Calculated properties

We ran linear response in r2SCAN on Ra3Au2 (R-3m) and found that its r2SCAN electron-phonon coupling strength is 0.13. We ran linear response in r2SCAN on RaBa (Pm-3m) and found that its r2SCAN electron-phonon coupling strength is 0.22.